Relaxed structures from a DFT study of a Ga vacancy near the interface of Si3N4 on the polar faces of Al0.25Ga0.75N

They can include metastable forms and reference structures, such as a clean host or a free molecule. Learned potentials proposed many of the starting structures, and made any amorphous part.

A periodic cell (Al20Ga54H21N146Si50, charge +3), relaxed in r2SCAN:
291
Lattice="11.4786 0 0 -0.4415 11.4701 0 -0.3003 -0.2072 23.7841" pbc="T T T"
H 7.217 10.345 0.017
N 10.187 1.2 0.477
N 0.047 6.617 0.521
N 9.171 4.407 0.685
N 6.981 1.988 0.809
N 3.826 2.707 0.84
N 0.746 3.512 0.836
N 6.088 5.03 0.773
N 2.105 8.894 0.85
N 10.545 9.677 0.804
N 4.29 11.077 0.78
N 8.285 7.37 0.904
N 5.224 8.044 0.907
N 1.621 0.401 0.995
N 3.095 5.796 0.966
N 7.444 10.43 1
Ga 8.741 2.497 1.216
Ga 10.141 7.831 1.241
Al 0.389 1.677 1.346
Al 9.228 10.969 1.272
Ga 6.51 0.285 1.407
Ga 3.351 0.89 1.429
Ga 5.674 3.199 1.386
Ga 2.567 4.085 1.444
Ga 10.954 4.867 1.384
Ga 7.832 5.572 1.431
Al 4.76 6.266 1.434
Ga 1.781 7.038 1.362
Al 0.812 10.17 1.411
Ga 6.968 8.638 1.505
Ga 3.881 9.331 1.483
N 10.124 7.794 3.213
N 9.202 10.921 3.223
N 0.339 1.741 3.276
N 8.781 2.51 3.256
N 10.968 4.828 3.298
N 6.5 0.213 3.369
N 3.462 0.944 3.396
N 5.654 3.335 3.365
N 2.567 4.044 3.403
N 7.842 5.576 3.393
N 4.828 6.33 3.367
N 1.733 7.1 3.363
N 6.941 8.619 3.443
N 3.872 9.317 3.424
N 0.796 10.045 3.363
Ga 10.468 9.572 3.83
Ga 1.65 0.422 3.891
Ga 10.083 1.23 3.91
Ga 6.985 2.022 3.896
Ga 0.799 3.505 3.947
Ga 9.217 4.282 3.915
Al 3.041 5.818 3.89
Ga 8.374 7.391 3.864
Ga 7.424 10.45 3.92
Ga 3.892 2.749 3.968
Al 6.095 5.072 3.956
Ga -0.027 6.581 4.018
Al 5.202 8.076 3.977
Al 2.111 8.831 3.978
Ga 4.32 11.14 4.014
N 3.041 5.825 5.839
N 1.625 0.357 5.9
N 10.089 1.177 5.891
N 6.982 1.968 5.888
N 3.894 2.731 5.924
N 0.781 3.479 5.918
N 9.274 4.296 5.886
N 6.173 5.091 5.856
N 0.054 6.454 5.915
N 8.604 7.608 5.886
N 5.197 8.131 5.878
N 2.134 8.824 5.897
N 10.24 9.299 5.9
N 7.384 10.489 5.906
N 4.347 11.12 5.98
Al 1.71 7.046 6.443
Al 6.502 0.249 6.517
Ga 3.421 0.939 6.533
Ga 0.38 1.7 6.542
Ga 8.749 2.498 6.482
Ga 5.672 3.27 6.502
Ga 2.567 4.037 6.49
Al 11.018 4.791 6.473
Ga 7.953 5.563 6.462
Ga 4.788 6.313 6.493
N 9.675 8.209 6.483
Ga 6.898 8.746 6.484
Al 3.863 9.368 6.504
Ga 0.793 10.039 6.562
Ga 9.111 10.944 6.566
N 6.535 0.22 8.426
N 8.747 2.515 8.432
N 10.999 4.743 8.396
N 7.846 5.556 8.39
N 1.771 7.096 8.359
N 6.911 8.661 8.416
N 3.892 9.338 8.398
N 3.423 0.996 8.503
N 0.409 1.667 8.525
N 5.633 3.284 8.466
N 2.615 3.999 8.469
N 4.854 6.324 8.462
N 0.811 10.156 8.528
N 9.2 10.902 8.505
Ga 9.214 4.304 9.032
Al 6.089 5.007 9.037
Al 5.162 8.106 9.028
Ga 10.067 1.295 9.121
Ga 6.97 2.005 9.092
Al 3.906 2.751 9.089
Ga 0.877 3.458 9.14
Ga 3.081 5.782 9.088
Ga 0.212 6.356 9.054
Ga 8.002 7.29 9.068
Ga 2.157 8.846 9.144
Ga 7.402 10.44 9.13
Ga 4.306 11.14 9.068
Al 1.751 0.471 9.164
Ga 10.634 10.08 9.413
N 9.197 4.324 10.938
N 6.145 5.015 10.922
N -0.019 6.661 10.892
N 8.373 7.415 10.873
N 5.22 8.1 10.902
N 3.911 2.771 10.985
N 2.972 5.846 11.023
N 4.265 11.057 11
N 1.681 0.445 11.069
N 10.061 1.302 11.053
N 7.04 1.995 11.052
N 0.823 3.494 11.127
N 2.187 8.817 11.087
N 7.431 10.433 11.064
N 10.559 9.804 11.284
Ga 10.966 4.852 11.545
Ga 6.449 0.197 11.612
Al 8.778 2.591 11.589
Ga 5.669 3.236 11.647
Ga 7.867 5.613 11.599
Ga 4.793 6.279 11.567
Ga 10.118 7.922 11.599
Ga 6.973 8.631 11.587
Al 3.942 9.282 11.63
Ga 3.473 0.98 11.715
Al 0.354 1.7 11.665
Al 1.695 7.083 11.688
Ga 2.618 4.056 11.799
Ga 1 10.14 11.949
Ga 9.089 11.077 11.866
H 0.226 1.454 13.228
H 3.615 1.106 13.278
N 6.101 0.046 13.434
N 8.953 2.957 13.382
N 10.81 5.213 13.441
N 5.024 6.114 13.446
N 6.99 8.277 13.434
N 8.095 5.784 13.482
N 1.396 7.167 13.532
N 10.002 7.823 13.468
N 4.07 8.703 13.551
N 5.586 3.153 13.721
N 2.962 4.291 13.652
N 9.036 0.003 13.819
N 1.589 9.842 13.825
H 6.558 3.408 13.938
H -0.003 4.542 13.878
Si 9.162 4.576 13.941
Si 8.407 7.43 14.014
H 4.27 9.629 13.967
Si -0.202 6.852 14.124
Si 5.495 7.622 14.053
Si 4.563 4.665 14.223
H 0.459 2.646 14.306
Si 2.396 8.345 14.33
H 9.338 10.987 14.393
Si 5.631 1.369 14.493
Si 6.962 11.203 14.506
Si 8.854 1.749 14.587
N 0.557 3.409 14.982
Si 2.182 3.908 15.123
Si 0.901 10.617 15.123
N 7.283 1.404 15.162
N 1.532 0.818 15.376
N 10.673 10.657 15.528
N 9.215 4.33 15.6
N 3.386 2.747 15.696
N 8.475 7.871 15.704
N 4.671 0.477 15.773
N 10.115 1.849 15.767
N 5.699 7.664 15.752
N 6.592 10.183 15.787
N 4.717 4.847 15.944
N -0.38 6.801 15.86
Si 10.634 3.469 16.033
N 2.816 8.048 16
Si 3.031 1.19 16.146
Si -0.091 0.814 16.152
H 9.038 5.108 16.224
N 1.956 5.266 16.236
Si 7.044 8.597 16.306
N 1.285 10.018 16.745
Si 4.548 3.355 16.848
Si 9.81 7.59 16.756
Si 4.378 7.933 16.754
Si 5.273 10.87 16.794
H 6.452 2.095 16.957
Si 0.508 5.758 17.009
Si 3.444 5.402 17.058
Si -0.367 10.198 17.155
N 4.245 9.58 17.381
N 11.087 4.216 17.469
Si 2.511 9.17 17.463
N 5.703 2.379 17.593
H 6.814 6.044 17.69
N 2.6 1.36 17.788
N 10.297 8.919 17.794
N -0.14 0.316 17.863
N 9.401 6.431 17.935
N 6.853 0.124 18.036
N 4.059 6.708 17.953
N 7.086 8.771 18.011
N 3.491 4.01 18.05
H 2.05 0.619 18.197
N 0.609 6.755 18.436
H 8.734 2.146 18.539
Si 7.93 5.99 18.649
Si 7.374 10.364 18.745
Si 2.675 2.736 18.797
Si 10.067 3.887 18.913
Si 5.914 1.28 19.023
N 9.651 2.208 18.974
N 8.36 4.429 19.2
Si 10.571 6.513 19.224
N 2.11 8.852 19.19
Si 10.361 0.685 19.277
N 8.981 10.673 19.361
Si 10.111 9.297 19.502
Si 6.502 8.123 19.577
Si 4.277 6.278 19.682
N 4.981 -0.067 19.818
N 1.303 3.025 19.826
Si 1.61 7.269 19.793
N 10.938 4.981 19.933
N 3.82 2.302 19.978
N 5.426 4.904 20.028
N 2.567 5.859 20.125
N 7.5 6.86 20.102
N 4.894 7.924 20.128
N 6.407 2.477 20.244
N 9.9 7.769 20.17
N 6.642 9.752 20.18
Si 7.112 4.048 20.296
N 2.144 0.318 20.362
Si 1.717 10.063 20.438
Si 1.135 4.653 20.466
N -0.027 9.887 20.457
Si 4.899 3.37 20.62
Si 3.775 0.741 20.652
Si 4.782 9.731 20.663
Si 1.129 1.593 20.907
N 10.987 0.937 20.997
H -0.387 10.7 20.973
Si 8.695 7.372 21.322
N 0.709 7.367 21.411
H 0.165 8.23 21.372
N 3.136 9.872 21.537
Si 7.263 10.087 21.777
N 8.366 0.28 22.011
N 7.345 4.327 22.04
N 0.784 4.821 22.181
N 9.549 6.028 22.218
N 8.209 8.74 22.19
H 7.551 0.841 22.283
N 4.07 0.939 22.335
N 4.506 3.647 22.279
N 5.531 10.141 22.274
Si 9.802 1.259 22.353
N 1.663 2.281 22.404
N 10.101 3.036 22.382
H 5.463 6.151 22.407
Si -0.156 6.232 22.479
Si 8.955 4.407 22.683
Si 5.762 4.757 22.791
Si 4.044 10.822 22.804
Si 3.419 2.409 22.895
Si 0.369 3.344 22.89
H 1.874 8.68 23.61
H 10.207 9.468 23.561
H 7.908 7.321 23.675
H 4.947 7.899 23.668

A periodic cell (Al20Ga54H21N146Si50, charge +4, net moment 1 μB), relaxed in r2SCAN:
291
Lattice="11.4786 0 0 -0.4415 11.4701 0 -0.3003 -0.2072 23.7841" pbc="T T T"
H 7.355 10.218 0.056
N 10.214 1.197 0.479
N 0.054 6.64 0.554
N 9.18 4.404 0.695
N 7.006 1.969 0.785
N 3.85 2.715 0.837
N 0.768 3.524 0.84
N 6.116 5.026 0.783
N 10.585 9.678 0.847
N 4.319 11.077 0.78
N 3.128 5.805 0.939
N 5.286 8.045 0.949
N 2.149 8.902 0.854
N 1.657 0.414 0.956
N 8.345 7.37 0.987
N 7.497 10.397 1.04
Ga 8.755 2.487 1.243
Al 9.275 10.965 1.329
Ga 6.56 0.26 1.411
Ga 3.382 0.894 1.438
Al 0.424 1.679 1.35
Ga 5.707 3.18 1.397
Ga 10.963 4.861 1.4
Ga 1.821 7.047 1.366
Ga 10.176 7.87 1.385
Al 0.858 10.189 1.421
Ga 2.6 4.099 1.453
Ga 7.855 5.57 1.479
Al 4.786 6.269 1.456
Ga 3.929 9.329 1.506
Ga 7.02 8.617 1.614
N 0.375 1.753 3.266
N 8.802 2.506 3.254
N 10.973 4.84 3.305
N 0.872 10.083 3.348
N 9.251 10.935 3.259
N 6.554 0.186 3.372
N 3.517 0.951 3.386
N 5.685 3.317 3.359
N 2.593 4.054 3.402
N 7.858 5.566 3.423
N 4.845 6.324 3.381
N 1.761 7.111 3.361
N 10.153 7.876 3.379
N 3.921 9.311 3.438
N 7.001 8.583 3.538
Ga 1.709 0.458 3.905
Ga 10.119 1.25 3.936
Ga 7.01 2 3.918
Ga 0.823 3.514 3.949
Ga 9.221 4.269 3.945
Al 3.061 5.824 3.915
Ga 3.92 2.752 3.977
Al 6.102 5.052 3.971
Ga 0.004 6.594 3.985
Ga 8.416 7.342 4.025
Al 5.235 8.063 4.027
Al 2.152 8.85 3.985
Ga 10.577 9.69 4.002
Ga 7.481 10.432 3.979
Ga 4.367 11.137 4.029
N 3.021 5.833 5.849
N 1.706 0.441 5.887
N 10.117 1.205 5.894
N 6.991 1.935 5.897
N 3.897 2.735 5.924
N 0.794 3.497 5.91
N 9.249 4.258 5.904
N 6.105 5.03 5.861
N 0.133 6.353 5.877
N 5.201 8.115 5.914
N 2.126 8.855 5.896
N 7.495 10.43 5.943
N 4.396 11.11 5.987
N 8.47 7.35 6.082
Al 6.574 0.197 6.532
Ga 3.471 0.943 6.546
Ga 0.403 1.712 6.544
Ga 8.76 2.444 6.502
Ga 5.662 3.223 6.527
Ga 2.574 4.037 6.507
Al 10.983 4.71 6.511
Ga 7.845 5.415 6.532
Ga 4.776 6.302 6.527
Al 1.751 7.091 6.48
Al 3.875 9.368 6.519
Ga 0.749 10.14 6.487
Ga 9.346 10.843 6.47
Ga 6.934 8.689 6.551
N 9.703 7.502 6.705
N 9.794 7.523 7.968
N 6.54 0.191 8.436
N 8.736 2.471 8.445
N 10.962 4.743 8.405
N 7.756 5.463 8.44
N 1.706 7.097 8.366
N 3.883 9.321 8.408
N 3.424 0.982 8.514
N 0.407 1.677 8.525
N 5.605 3.247 8.489
N 2.593 3.99 8.48
N 4.797 6.297 8.489
N 6.878 8.629 8.466
N 0.814 10.174 8.494
N 9.221 10.861 8.459
Ga -0.031 6.537 8.919
Ga 9.173 4.27 9.033
Ga 8.119 7.274 8.994
Al 5.157 8.079 9.038
Ga 10.07 1.248 9.095
Ga 6.96 1.975 9.092
Al 3.88 2.734 9.094
Ga 0.835 3.489 9.127
Al 6.04 4.982 9.065
Ga 2.996 5.789 9.087
Ga 2.132 8.849 9.109
Ga 7.421 10.398 9.093
Ga 4.307 11.119 9.061
Al 1.738 0.468 9.153
Ga 10.631 10.01 9.358
N -0.072 6.674 10.843
N 9.168 4.307 10.944
N 8.327 7.379 10.868
N 5.183 8.075 10.918
N 10.049 1.284 11.041
N 3.884 2.751 11.003
N 6.095 4.992 10.956
N 2.929 5.829 11.046
N 7.424 10.406 11.046
N 4.25 11.039 11.002
N 1.665 0.441 11.075
N 7.022 1.973 11.062
N 0.795 3.496 11.129
N 2.156 8.808 11.069
N 10.543 9.776 11.251
Ga 10.936 4.879 11.486
Ga 6.958 8.595 11.549
Ga 6.447 0.161 11.584
Al 0.333 1.7 11.649
Al 8.767 2.573 11.575
Ga 5.654 3.214 11.625
Ga 7.836 5.611 11.571
Ga 4.753 6.268 11.558
Al 1.629 7.078 11.637
Ga 10.064 7.902 11.573
Al 3.91 9.264 11.605
Ga 3.459 0.95 11.71
Ga 2.589 4.033 11.745
Ga 9.084 11.05 11.815
Ga 0.961 10.123 11.904
H 0.217 1.506 13.228
H 3.648 1.101 13.281
N 6.103 0.02 13.418
N 8.932 2.946 13.377
N 10.768 5.22 13.411
N 6.96 8.281 13.432
N 8.047 5.776 13.48
N 4.968 6.116 13.462
N 1.376 7.136 13.521
N 9.966 7.825 13.462
N 4.037 8.697 13.549
N 2.987 4.239 13.69
N 9.033 -0.006 13.803
N 5.582 3.139 13.75
H -0.04 4.552 13.822
N 1.55 9.821 13.811
H 6.566 3.383 13.928
Si 9.128 4.572 13.913
H 4.234 9.631 13.948
Si 8.373 7.42 13.997
Si 5.469 7.636 14.042
Si -0.242 6.851 14.095
Si 4.615 4.658 14.245
H 0.435 2.686 14.281
Si 2.368 8.335 14.308
H 9.335 10.976 14.365
Si 5.653 1.349 14.452
Si 6.966 11.18 14.48
Si 8.847 1.73 14.564
N 0.524 3.434 14.983
Si 0.881 10.616 15.099
N 7.28 1.382 15.153
Si 2.118 3.958 15.161
N 1.524 0.822 15.358
N 10.658 10.672 15.525
N 9.182 4.343 15.584
N 3.312 2.809 15.732
N 8.454 7.863 15.705
N 4.659 0.52 15.75
N 10.096 1.859 15.767
N -0.401 6.81 15.848
N 5.681 7.665 15.751
N 6.579 10.186 15.782
Si 10.591 3.486 16.022
N 4.732 4.856 15.963
N 2.796 8.052 15.997
Si -0.105 0.829 16.134
Si 3.024 1.19 16.11
H 9.002 5.138 16.18
N 1.947 5.302 16.245
Si 7.028 8.601 16.293
Si 9.795 7.602 16.741
Si 4.363 7.953 16.741
N 1.27 10.034 16.731
Si 5.267 10.891 16.771
H 6.442 2.098 16.94
Si 4.565 3.383 16.865
Si 0.478 5.779 16.989
Si 3.442 5.43 17.06
Si -0.375 10.218 17.142
Si 2.501 9.19 17.435
N 4.23 9.606 17.358
N 11.067 4.237 17.458
N 5.699 2.384 17.584
H 6.806 6.076 17.719
N 2.597 1.38 17.762
N 10.289 8.934 17.791
N -0.135 0.334 17.861
N 6.84 0.143 18.024
N 3.482 4.024 18.042
N 9.407 6.471 17.965
N 4.05 6.731 17.956
N 7.088 8.792 18.005
H 1.935 0.689 18.095
N 0.602 6.766 18.421
H 8.751 2.151 18.501
Si 7.94 5.996 18.652
Si 7.365 10.392 18.73
Si 2.674 2.741 18.798
Si 10.07 3.893 18.909
Si 5.902 1.288 19.022
N 9.649 2.222 18.973
N 8.367 4.443 19.204
Si 10.594 6.497 19.23
N 2.105 8.869 19.172
Si 10.37 0.71 19.284
N 8.977 10.699 19.351
Si 10.101 9.348 19.47
Si 6.517 8.17 19.565
Si 4.292 6.297 19.682
Si 1.615 7.284 19.742
N 4.977 -0.065 19.811
N 1.31 3.039 19.828
N 10.943 4.98 19.938
N 3.845 2.307 19.95
N 5.441 4.923 20.008
N 2.566 5.89 20.133
N 7.571 6.933 20.1
N 4.921 7.931 20.126
N 6.412 2.481 20.234
N 9.887 7.782 20.186
N 6.656 9.783 20.179
N 2.141 0.331 20.344
Si 7.133 4.031 20.305
Si 1.727 10.079 20.424
Si 1.139 4.662 20.486
N -0.038 9.883 20.453
Si 3.776 0.751 20.646
Si 4.908 3.386 20.616
Si 4.785 9.751 20.665
Si 1.13 1.602 20.916
N 10.992 0.939 20.999
H -0.405 10.684 20.993
N 0.586 7.36 21.331
Si 8.683 7.383 21.41
H 0.171 8.291 21.381
N 3.13 9.873 21.527
Si 7.254 10.125 21.79
N 8.367 0.3 22.024
N 7.354 4.331 22.036
N 0.775 4.848 22.194
N 9.536 6.036 22.241
N 8.209 8.775 22.212
N 4.068 0.944 22.324
N 4.514 3.657 22.268
N 5.527 10.152 22.264
H 7.566 0.851 22.361
Si 9.811 1.261 22.388
N 1.676 2.307 22.394
N 10.115 3.043 22.384
H 5.479 6.148 22.408
Si -0.187 6.236 22.53
Si 8.954 4.394 22.709
Si 5.772 4.757 22.813
Si 4.048 10.832 22.818
Si 3.432 2.418 22.903
Si 0.38 3.357 22.905
H 1.934 8.705 23.617
H 10.225 9.435 23.608
H 5.044 7.913 23.713
H 7.984 7.327 23.762

A periodic cell (Al20Ga54H21N146Si50, charge +4, net moment 1 μB), relaxed in r2SCAN:
291
Lattice="11.4786 0 0 -0.4415 11.4701 0 -0.3003 -0.2072 23.7841" pbc="T T T"
H 7.2 10.36 0.008
N 10.181 1.205 0.471
N 0.038 6.62 0.517
N 9.167 4.407 0.678
N 6.974 1.992 0.789
N 3.822 2.713 0.833
N 0.74 3.512 0.831
N 6.084 5.031 0.766
N 2.105 8.904 0.836
N 10.541 9.682 0.794
N 4.286 11.084 0.773
N 8.274 7.371 0.892
N 5.217 8.05 0.886
N 1.618 0.409 0.97
N 3.069 5.792 1.043
N 7.436 10.438 0.989
Ga 8.732 2.495 1.224
Ga 10.121 7.845 1.242
Al 0.377 1.668 1.348
Al 9.221 10.972 1.27
Ga 6.508 0.293 1.414
Ga 3.345 0.883 1.433
Ga 5.678 3.195 1.397
Ga 10.939 4.862 1.389
Ga 7.839 5.574 1.436
Al 4.826 6.287 1.445
Ga 1.709 7.098 1.386
Al 0.803 10.184 1.408
Ga 2.531 4.001 1.474
Ga 6.969 8.65 1.501
Ga 3.882 9.344 1.484
N 10.12 7.797 3.205
N 9.196 10.923 3.212
N 0.34 1.743 3.271
N 8.776 2.512 3.25
N 10.961 4.827 3.293
N 4.802 6.324 3.348
N 1.745 7.089 3.344
N 6.494 0.217 3.366
N 3.455 0.95 3.391
N 5.65 3.336 3.363
N 2.567 4.062 3.399
N 7.832 5.578 3.385
N 6.932 8.618 3.428
N 3.87 9.319 3.416
N 0.797 10.043 3.35
Ga 10.464 9.581 3.835
Ga 1.646 0.422 3.91
Ga 10.079 1.23 3.917
Ga 6.984 2.02 3.915
Ga 9.207 4.282 3.929
Ga 8.366 7.393 3.87
Ga 7.418 10.451 3.928
Ga 3.897 2.744 3.986
Ga 0.782 3.504 3.966
Al 6.094 5.067 3.968
Al 3.034 5.818 3.957
Ga -0.042 6.578 4.015
Al 5.199 8.085 3.985
Al 2.113 8.84 3.985
Ga 4.317 11.145 4.024
N 1.621 0.354 5.9
N 10.085 1.177 5.885
N 6.978 1.97 5.893
N 3.89 2.733 5.93
N 0.78 3.482 5.921
N 9.27 4.298 5.886
N 6.17 5.097 5.858
N 3.037 5.825 5.862
N 0.064 6.45 5.895
N 8.6 7.606 5.869
N 5.202 8.125 5.875
N 2.138 8.816 5.892
N 10.249 9.308 5.882
N 7.374 10.487 5.898
N 4.34 11.119 5.979
N 9.722 8.171 6.432
Al 6.499 0.245 6.524
Ga 8.751 2.496 6.496
Ga 5.673 3.275 6.521
Ga 2.563 4.032 6.52
Al 11.012 4.796 6.492
Ga 7.958 5.575 6.487
Ga 4.792 6.316 6.523
Al 1.703 7.05 6.477
Ga 6.915 8.736 6.5
Al 3.869 9.361 6.515
Ga 3.413 0.933 6.551
Ga 0.373 1.696 6.556
Ga 0.788 10.03 6.571
Ga 9.108 10.936 6.562
N 6.531 0.215 8.428
N 8.755 2.502 8.439
N 10.995 4.772 8.405
N 7.859 5.582 8.406
N 1.737 7.089 8.379
N 6.949 8.633 8.423
N 3.911 9.321 8.404
N 3.41 0.987 8.515
N 0.408 1.679 8.528
N 5.636 3.292 8.479
N 2.611 3.996 8.485
N 4.836 6.317 8.478
N 0.81 10.146 8.525
N 9.205 10.893 8.491
Ga 9.212 4.303 9.028
Al 6.11 5.032 9.045
Ga 0.059 6.496 9.034
Ga 8.24 7.356 9.035
Al 5.203 8.089 9.034
Ga 10.08 1.256 9.122
Ga 6.977 2 9.089
Al 3.903 2.745 9.094
Ga 0.856 3.485 9.139
Ga 3.043 5.788 9.099
Ga 2.159 8.838 9.135
Ga 7.409 10.424 9.11
Ga 4.302 11.129 9.067
Al 1.719 0.449 9.171
Ga 10.575 9.837 9.32
N 9.195 4.313 10.94
N 6.142 5.005 10.935
N -0.021 6.647 10.926
N 8.361 7.395 10.908
N 5.218 8.086 10.912
N 3.912 2.756 10.999
N 7.434 10.416 11.05
N 4.265 11.044 11.002
N 1.683 0.439 11.084
N 10.065 1.292 11.055
N 7.041 1.982 11.054
N 0.822 3.489 11.137
N 2.971 5.827 11.051
N 2.184 8.801 11.086
N 10.558 9.775 11.258
Ga 10.962 4.854 11.536
Ga 6.46 0.174 11.591
Al 8.784 2.581 11.583
Ga 5.678 3.227 11.624
Ga 7.87 5.614 11.589
Ga 4.796 6.271 11.559
Ga 10.108 7.908 11.611
Ga 6.98 8.611 11.575
Al 3.936 9.267 11.619
Ga 3.474 0.956 11.714
Al 0.352 1.695 11.664
Al 1.681 7.069 11.684
Ga 2.617 4.032 11.768
Ga 9.11 11.048 11.818
Ga 0.973 10.12 11.91
H 0.231 1.5 13.24
H 3.66 1.105 13.283
N 6.121 0.017 13.421
N 8.943 2.949 13.384
N 10.788 5.208 13.444
N 6.983 8.278 13.442
N 8.073 5.776 13.491
N 5 6.108 13.458
N 9.997 7.819 13.49
N 1.406 7.128 13.55
N 4.062 8.691 13.555
N 5.6 3.137 13.746
N 2.999 4.227 13.697
N 9.05 -0.011 13.804
N 1.572 9.816 13.817
H 6.582 3.383 13.935
H -0.027 4.538 13.869
Si 9.144 4.569 13.941
Si 8.4 7.421 14.015
H 4.262 9.623 13.959
Si -0.213 6.842 14.126
Si 5.49 7.626 14.052
Si 4.621 4.653 14.242
H 0.455 2.673 14.302
Si 2.391 8.334 14.328
H 9.353 10.972 14.369
Si 5.673 1.345 14.459
Si 6.985 11.172 14.488
Si 8.866 1.726 14.569
N 0.542 3.425 14.999
Si 0.899 10.606 15.109
N 7.298 1.377 15.157
Si 2.135 3.958 15.166
N 1.542 0.814 15.362
N 10.676 10.661 15.528
N 9.196 4.33 15.607
N 8.469 7.862 15.713
N 4.678 0.515 15.754
N 10.115 1.85 15.766
N 3.323 2.803 15.758
N 5.695 7.657 15.755
N 6.593 10.177 15.787
N -0.381 6.801 15.869
Si 10.61 3.475 16.043
N 4.745 4.847 15.961
N 2.815 8.047 16.009
Si -0.091 0.816 16.139
Si 3.041 1.177 16.115
H 9.022 5.12 16.216
N 1.959 5.296 16.259
Si 7.042 8.59 16.306
N 1.288 10.027 16.74
Si 9.807 7.593 16.757
Si 4.381 7.949 16.752
Si 5.285 10.881 16.783
H 6.465 2.088 16.948
Si 4.591 3.377 16.874
Si 0.493 5.775 17.02
Si 3.457 5.425 17.064
Si -0.362 10.203 17.152
N 4.244 9.602 17.368
N 11.086 4.224 17.476
Si 2.511 9.179 17.456
N 5.723 2.376 17.592
H 6.821 6.042 17.692
N 2.612 1.367 17.768
N 10.303 8.923 17.794
N -0.122 0.326 17.861
N 9.408 6.439 17.947
N 6.862 0.129 18.032
N 3.501 4.012 18.044
N 4.074 6.72 17.959
N 7.085 8.771 18.013
H 1.934 0.684 18.09
N 0.609 6.76 18.45
H 8.753 2.15 18.507
Si 7.936 5.996 18.652
Si 7.38 10.365 18.74
Si 2.678 2.734 18.798
Si 10.072 3.892 18.92
Si 5.931 1.274 19.029
N 9.655 2.213 18.973
N 8.369 4.434 19.206
Si 10.572 6.523 19.236
N 2.118 8.858 19.185
Si 10.367 0.69 19.273
N 8.987 10.679 19.355
Si 10.117 9.304 19.5
Si 6.508 8.131 19.579
Si 4.287 6.295 19.687
N 4.991 -0.061 19.815
N 1.309 3.033 19.819
Si 1.616 7.279 19.792
N 10.949 4.986 19.945
N 3.828 2.308 19.969
N 5.427 4.908 20.02
N 2.576 5.865 20.123
N 7.502 6.864 20.106
N 4.899 7.933 20.135
N 6.408 2.482 20.244
N 9.904 7.78 20.18
N 6.648 9.759 20.178
N 2.149 0.33 20.341
Si 7.12 4.049 20.294
Si 1.722 10.074 20.426
Si 1.149 4.662 20.465
N -0.019 9.893 20.455
Si 3.78 0.744 20.643
Si 4.901 3.375 20.619
Si 4.788 9.739 20.661
Si 1.13 1.595 20.901
N 10.991 0.943 20.994
H -0.381 10.701 20.977
Si 8.695 7.381 21.324
N 0.717 7.374 21.415
H 0.181 8.243 21.377
N 3.137 9.886 21.529
Si 7.266 10.095 21.776
N 8.367 0.287 22.006
N 7.347 4.329 22.038
N 0.807 4.833 22.194
N 9.552 6.03 22.215
N 8.207 8.746 22.193
H 7.555 0.843 22.3
N 4.075 0.948 22.326
N 4.497 3.66 22.276
N 5.532 10.148 22.272
Si 9.804 1.261 22.353
N 1.666 2.29 22.395
N 10.111 3.045 22.376
H 5.461 6.149 22.402
Si -0.16 6.241 22.472
Si 8.958 4.41 22.682
Si 5.772 4.755 22.785
Si 4.045 10.831 22.8
Si 3.418 2.409 22.887
Si 0.367 3.345 22.883
H 4.952 7.918 23.649
H 1.867 8.693 23.596
H 10.201 9.475 23.552
H 7.897 7.322 23.663
